Calculated properties

Al3NP2 (Pm) was studied in MACE-MPA-0 (machine-learned potential), where its volume per atom equals 17 Å³ per atom.
Within r2SCAN+D3(BJ), a silicon substitutional on aluminum (SiAl) in AlBNP (P-6m2) (doped with 25% silicon) is found to have a lattice parameter a of 3.120 Å, a c-axis length of 6.304 Å, a ⟨d⟩ from the doped site to its 3 NNs of 1.745 Å and a volumetric strain based on volume per atom of -9.572 %.